First-principles data

Rb3AcNp2Te6 (C2/m) by r2SCAN+rVV10 => CBM effective mass 0.55 m_0
FeReF6 (C2/m) by r2SCAN+U => CBM effective mass 10.00 m_0
Nd2WO6 (neodymium oxytungstate) (P212121) by r²SCAN => CBM effective mass 7.50 m_0
Ba2GeO4 (dibarium germanate) (Pnma) by r²SCAN => CBM effective mass 0.55 m_0
Tl2Sc2NpS6 (C2/m) by r2SCAN+rVV10 => CBM effective mass 4.00 m_0
Ac2PbAt2 (R-3m) by r2SCAN+rVV10 => CBM effective mass 0.42 m_0
PbZnSiO4 (Pna21) by r²SCAN => CBM effective mass 0.85 m_0
PuNbO6 (R-3) by r²SCAN => CBM effective mass 1.30 m_0
Ba5Hf4S13 (I4/mmm) by r2SCAN+rVV10 => CBM effective mass 0.29 m_0
TlAgNpBr6 (P-31c) by r2SCAN+rVV10 => CBM effective mass 18.00 m_0
Pb2(C2O4)Br2 (C2/m) by r2SCAN+rVV10 => CBM effective mass 3.10 m_0
Cs2LiPuCl6 (Fm-3m) by r2SCAN+rVV10 => CBM effective mass 20.00 m_0